Computed values

Q: What does SevenNet-l3i5 (machine-learned potential) give for MnCoPt3Ni3 (P-4m2)?
A: The energy of formation is -0.19 eV per atom.

Q: What does PBEsol give for MoVN2 (No. 123) (lattice fixed to that of ZrVN2)?
A: The mean distance to the nearest neighbour is 2.178 Å and the mean distance from the Mo site to its 6 nearest neighbours is 2.181 Å.